Formula  Symmetry  System  Method  Remark  Result
AgZnBi  C2/m  +2.4% biaxial strain in the (010) plane, other dimensions held  r²SCAN  -  density of states within about 0.2 eV of the Fermi level 0.248 states/eV per atom; energy relative to the unstrained cell 7.908 meV/atom; mean in-plane stress, positive in tension 2.091 GPa
InTe2  P-3m1, #164  (10-10)-plane biaxial strain: -0.5%  LDA  -  density of states within about 0.2 eV of the Fermi level 0.522 states/eV per atom; mean Fermi velocity 8.344 10⁵ m/s; energy relative to the unstrained cell 0.307 meV/atom; mean in-plane stress, positive in tension -0.345 GPa
CSiZr2  P63/mmc, #194  -  LDA  -  density of states within about 0.2 eV of the Fermi level 0.369 states/eV per atom
AsSb2Te  R-3m, #166  using the Bi2AsTe cell parameters  TM  doubtful  density of states within about 0.2 eV of the Fermi level 0.607 states/eV per atom; mean Fermi velocity 9.029 10⁵ m/s
Al3Fe4Mn  P4/mmm, #123  uniaxial strain ∥ [001]: -2%  HSE  -  density of states within about 0.2 eV of the Fermi level 0.280 states/eV per atom; spin polarisation near the Fermi level -27.64 %; largest spin moment on one atom 4.057 μB; energy relative to the unstrained cell 17.12 meV/atom; uniaxial stress, positive in tension 7.687 GPa
Al4Ru5Ti  P4/mmm, #123  under 5 GPa pressure  AM05  -  density of states within about 0.2 eV of the Fermi level 0.743 states/eV per atom
AsS2  P-3m1, #164  -  r²SCAN  -  density of states within about 0.2 eV of the Fermi level 0.479 states/eV per atom
Cu3O4Sr  Cmmm, #65  -  WC  -  density of states within about 0.2 eV of the Fermi level 0.384 states/eV per atom; largest spin moment on one atom 0.025 μB
Au3Mn2Pd3  Pmmm, #47  -  r2SCAN+SOC  -  density of states within about 0.2 eV of the Fermi level 0.206 states/eV per atom; largest spin moment on one atom 4.196 μB; largest orbital moment on one atom, in size 0.020 μB
Ag9Li  Pmmm, #47  -  LDA  doubtful: the k-mesh, or the interpolation on it, may be too coarse  density of states within about 0.2 eV of the Fermi level 0.274 states/eV per atom
Ba2CuPtSb2  P-6m2, #187  (0001)-plane biaxial strain: +3%  LDA  -  density of states within about 0.2 eV of the Fermi level 0.572 states/eV per atom
IrNi7  Fm-3m, #225  uniaxial strain ∥ [001]: +3%  v2-sregTM  -  density of states within about 0.2 eV of the Fermi level 1.416 states/eV per atom; spin polarisation near the Fermi level -54.66 %; largest spin moment on one atom 0.858 μB
CrV7  I4/mmm, #139  -  HSE12s  -  density of states within about 0.2 eV of the Fermi level 1.230 states/eV per atom
Ag3Pt  I4/mmm, #139  using the PtZn3 cell parameters  r2SCAN+SOC  -  density of states within about 0.2 eV of the Fermi level 0.278 states/eV per atom; mean Fermi velocity 9.299 10⁵ m/s
Ag2Al6CoRu  P3m1, #156  (10-10)-plane biaxial strain: -3.6%  LDA  -  density of states within about 0.2 eV of the Fermi level 0.350 states/eV per atom
MnFe3Si4  R3  +0.8% biaxial strain in the (0001) plane  GGA-PBEsol  -  density of states within about 0.2 eV of the Fermi level 0.796 states/eV per atom; spin polarisation near the Fermi level -21.35 %; energy relative to the unstrained cell 2.083 meV/atom; mean in-plane stress, positive in tension 3.908 GPa
AsC2GaMn4  P-6m2, #187  -  GGA-PBEsol  -  density of states within about 0.2 eV of the Fermi level 0.594 states/eV per atom; spin polarisation near the Fermi level -23.62 %; largest spin moment on one atom 1.752 μB
CuIrMnZn  F-43m, #216  -  GGA-PBEsol  not the ground state  density of states within about 0.2 eV of the Fermi level 0.543 states/eV per atom; mean Fermi velocity 4.528 10⁵ m/s; spin polarisation near the Fermi level -4.63 %; largest spin moment on one atom 3.350 μB
As3Ba2Pd2Pt2  I-4m2, #119  -  r2SCAN+D3(BJ)-ATM  -  density of states within about 0.2 eV of the Fermi level 0.382 states/eV per atom
Ir5Ni  Pm, #6  under 4 GPa pressure  GGA-PBEsol  -  density of states within about 0.2 eV of the Fermi level 1.314 states/eV per atom
HfS2Se2Ti  P-3m1, #164  -  r2SCAN+D3(BJ)  -  density of states within about 0.2 eV of the Fermi level 0.204 states/eV per atom
Pd5Cu3  P4/mmm  -  r2SCAN+D3(BJ)-ATM  -  density of states within about 0.2 eV of the Fermi level 0.952 states/eV per atom
SiSnZr3  Cmmm, #65  -  r²SCAN  -  density of states within about 0.2 eV of the Fermi level 0.774 states/eV per atom
HfTi3P2  I4mm  -  AM05  -  density of states within about 0.2 eV of the Fermi level 0.550 states/eV per atom